HSE run on wurtzite-derived ZnSiN2 finished: calculated E_gap = 4.85 eV